time-dependent LDA gives Sr3SnN (Pm-3m) a main peak of electron energy loss by TDDFT of 12.3 eV.
time-dependent LDA gives D019 MoRh3 a main peak of electron energy loss by TDDFT of 29.2 eV.
time-dependent LDA gives LiPCl6 (R-3, #148) a main peak of electron energy loss by TDDFT of 22.9 eV.
time-dependent LDA predicts that CsPS4 (C2/m, #12) has a main peak of electron energy loss by TDDFT of 20.5 eV.
time-dependent LDA gives Tc3B4C (P6_3/mmc, #194) a main peak of electron energy loss by TDDFT of 27.9 eV.
time-dependent LDA predicts that β-manganese monoboride has a main peak of electron energy loss by TDDFT of 26.0 eV.
time-dependent r²SCAN gives K7Li4Ca4Ag4 (I4/mmm) a main peak of electron energy loss by TDDFT of 4 eV.
time-dependent LDA gives HfTa4N3 (hafnium tantalum nitride) (R-3m, #166) a main peak of electron energy loss by TDDFT of 23.1 eV.
time-dependent r²SCAN predicts that Ru2BeO (ruthenium beryllium oxide) (P3m1, #156) has a main peak of electron energy loss by TDDFT of 30.1 eV.
time-dependent r²SCAN predicts that RuIrBeO (ruthenium iridium beryllium oxide) (P3m1, #156) has a main peak of electron energy loss by TDDFT of 30.9 eV.
time-dependent r²SCAN gives Si3N4 (silicon nitride) (Pnma, #62) a main peak of electron energy loss by TDDFT of 24.4 eV.
time-dependent LDA gives Ti2CN (R-3m, #166) a main peak of electron energy loss by TDDFT of 24.2 eV.